Cu2Ag2TiTe4 (C2) by SCAN (remark: doubtful: it includes the strain energy of another functional's geometry) -> formation energy -0.3 eV per atom
Ge5S2Se2Te (Cm) by GGA-PBEsol -> formation energy -0.2 eV per atom